Simulation summary

1. gas-phase dissociative ionization e⁻ + nPrSH → CH3CH2CHSH⁺ + H + 2 e⁻, parent molecule: 1-propanethiol: ωB97M-V//ωB97X-D3(BJ) (remark: not checked against measurements) thermochemical threshold energy at 0 K 10.66 eV
2. gas-phase dissociative electron attachment e⁻ + n-C6H14 → nBu⁻ + C2H5, parent molecule: hexane: PBE0-D3(BJ)//ωB97X-D3(BJ) (remark: not checked against measurements) thermochemical threshold energy at 0 K 3.74 eV